Calculated properties

When interstitial H in IrP3O9 [P-6c2] is calculated with the study of a defect (r2SCAN+rVV10, against HSE06's band edges), the defect formation energy at mid-gap under the most favorable growth conditions is 1.72 eV. When the point defect H_i in Hg2SbF6 [P-1, No. 2] is calculated with the study of a defect (r2SCAN+rVV10, against HSE06's band edges), the defect formation energy at mid-gap under the most favorable growth conditions is 1.31 eV. When the point defect Sc_Zn in ZnAs2O4 [P4_2/mbc, No. 135] is calculated with the study of a defect (r2SCAN, against HSE06's band edges), the defect formation energy at mid-gap under the most favorable growth conditions is 0.40 eV. When the point defect As_Se in Be4Se3S [P-43m, No. 215] is calculated with the study of a defect (r2SCAN, against HSE06's band edges, with one trapped carrier's self-interaction removed), the defect formation energy at mid-gap under the most favorable growth conditions is 0.69 eV. We ran the study of a defect (r2SCAN, against HSE06's band edges) on the point defect Cl_i in scheelite SrWO4 [I4_1/a, No. 88] and found that its defect formation energy at mid-gap under the most favorable growth conditions is 3.15 eV and its Cl_i formation energy (E_F at midgap, elemental Cl reference) is 1.95 eV. When the point defect H_i in Se2S [C2, No. 5] is calculated with the study of a defect (r2SCAN+rVV10, against HSE06's band edges), the defect formation energy at mid-gap under the most favorable growth conditions is 1.36 eV. We ran the study of a defect (r2SCAN+rVV10, against HSE06's band edges, with one trapped carrier's self-interaction removed) on interstitial H in Cs2Pd3Te4 [Fmmm] and found that its defect formation energy at mid-gap under the most favorable growth conditions is 1.69 eV. We ran the study of a defect (r2SCAN, against HSE06's band edges) on the point defect H_i in CuSiAsS [R3m, No. 160] and found that its defect formation energy at mid-gap under the most favorable growth conditions is 1.80 eV. We ran the study of a defect (r2SCAN, against HSE06's band edges) on Cu on Al's site in ZnGaAlGeN4 [P21] and found that its defect formation energy at mid-gap under the most favorable growth conditions is 3.45 eV. When the point defect H_i in CuHgBe2GaTe5 [C222_1, No. 20] is calculated with the study of a defect (r2SCAN+rVV10, against HSE06's band edges), the defect formation energy at mid-gap under the most favorable growth conditions is 1.44 eV. When the point defect H_i in sulvanite-type Cu3TaTe4 is calculated with the study of a defect (r2SCAN+rVV10, against HSE06's band edges), the defect formation energy at mid-gap under the most favorable growth conditions is 1.77 eV and the formation energy of interstitial H⁺ with the Fermi level at the valence band maximum is 1.25 eV. When the point defect N_O in Ag2ZrSiO5 [Pnma, No. 62] is calculated with the study of a defect (r2SCAN, against HSE06's band edges), the defect formation energy at mid-gap under the most favorable growth conditions is 5.27 eV.